trigonal InBa$_{2}$LiTe$_{3}$ in P$\bar{3}$m1 was studied in HSE06, where its calculated band gap equals 1.4 eV.
Within r2SCAN+rVV10, orthorhombic ScYTe$_{6}$ in Amm2 is found to have a formation energy of -0.9 eV/atom.
Within linear response in PBEsol, trigonal HfTeS in P$\bar{3}$m1 (remark: relaxed again to a volume 9% smaller than its try's) is found to have an electron-phonon coupling λ of 0.31.
4H-SnS$_{2}$ was studied in r2SCAN+rVV10, where its lattice thermal conductivity in its best direction at 300 K by the Boltzmann equation in r2SCAN equals 15.90 W/(m K).
Within BSE on r2SCAN, K3LiBr4 in R-3c (element: Li) is found to have a depth of the Li K edge's first peak under the conduction band by the Bethe-Salpeter equation of 2.4 eV and a linear dichroism of the Li K edge of 22.00 Mb.
Within r2SCAN+U, monoclinic ScFeCaO$_{4}$ in P2$_{1}$/m is found to have a bulk modulus of 167 GPa.
Within r2SCAN, tetragonal Al$_{2}$Ru$_{3}$Mo$_{5}$ in P4/mmm is found to have a shear modulus of 122 GPa and a Young's modulus of 314 GPa.
Cu4SiAsSe4 in I-4 was studied in r2SCAN, from the optical spectrum, where its plasma energy of the free electrons equals 2.30 eV.